Computed values

Q: What does HSE06 give for As on Ga's site near the interface of HfO2 on GaAs(110) (4.9 Å into the GaAs from interface 2, the lower (110) face of GaAs against HfO2, at a site bonded to 4 As) (remark: one site in one model; this method missed its lab check)?
A: The optical (vertical) defect level for charge +1 → 0, referenced to the valence band edge of GaAs is 0.82 eV, the ionic relaxation energy in charge state 0 after a vertical transition from charge state +1 is 0.18 eV, the optical (vertical) defect level for charge 0 → +1, referenced to the valence band edge of GaAs is 0.46 eV, the ionic relaxation energy in charge state +1 after a vertical transition from charge state 0 is 0.18 eV and the configuration-coordinate difference ΔQ between the +1 and 0 charge states is 2.7 amu^½ Å.

Q: What does HSE06 give for a single arsenic vacancy near the interface of fully strained Al0.25Ga0.75As on (001)-oriented GaAs (0.7 Å from the interface 1 plane, in GaAs, coordinated to 4 Ga) (remark: one site in one model; one charge is only metastable; this method missed its lab check)?
A: The optical (vertical) defect level for charge +2 → +1, referenced to the valence band edge of GaAs is 0.40 eV, the ionic relaxation energy in charge state +1 after a vertical transition from charge state +2 is 0.64 eV and the configuration-coordinate difference ΔQ between the +2 and +1 charge states is 11.5 amu^½ Å.